Simulation summary

MACE-MPA-0 (machine-learned potential) gives Siᵢ⁰ in GeSi₅ [P1̄, No. 2] (supercell size: 24 atoms, chemical potential limit: Si-rich) a formation energy of 3.3 eV.

PBE+D3(BJ) predicts that a neutral Ga vacancy (site 5 of 8) in Ga2TeSe [P3m1] (48-atom cell, from the pure elements) has a formation energy of 2.1 eV.

GGA-PBEsol gives V_O⁰ (site 2 of 6) in AlGa₃O₆ [Cm, No. 8] (30-atom host supercell, chemical potentials taken from the elemental phases) a formation energy of 4.2 eV.

GGA-PBE predicts that a neutral S interstitial in tetragonal SiS2 [I-42d] (24-atom cell, S-rich) has a formation energy of 1.5 eV.

GGA-PBEsol predicts that S_Te⁰ in Mg₄SSe₂Te [Cm, No. 8] (32-atom host supercell, chemical potentials taken from the elemental phases) has a formation energy of -1.2 eV.

PET-MAD-S 1.6 (machine-learned potential) predicts that a neutral Si-on-Sn antisite (next to 4 Sn) in SiSn [P3m1] (24-atom cell, Si-rich) has a formation energy of 0.4 eV.

PBEsol+D3 predicts that a neutral O vacancy in NaOH [Pbcm] (24-atom cell, from the pure elements) has a formation energy of 4.0 eV.

GGA-PBE predicts that V_In⁰ (site 5 of 5) in AlIn₅As₆ [P3m1, No. 156] (36-atom host supercell, chemical potentials taken from the elemental phases) (remark: doubtful: it includes the strain energy of another functional's geometry) has a formation energy of 2.6 eV.

GGA-PBEsol gives V_Cu⁰ (next to 4 Al and 8 Cu) in AlCu₃ [Pmmm, No. 47] (supercell size: 32 atoms, chemical potential limit: Al-rich) a formation energy of 0.8 eV.

PET-OMAD-S (machine-learned potential) gives Pᵢ⁰ in Al₂In₃P₄As [Cm, No. 8] (30-atom host supercell, chemical potentials taken from the elemental phases) a formation energy of 2.5 eV.

MACE-MPA-0 (machine-learned potential) gives a neutral O interstitial in Al2AsP [P-4m2] (32-atom cell, from the pure elements) (remark: doubtful) a formation energy of -2.2 eV.

GGA-PBEsol gives V_O⁰ (site 1 of 4) in Sn₂HfSiO₈ [Cmm2, No. 35] (24-atom host supercell, chemical potentials taken from the elemental phases) a formation energy of 4.3 eV.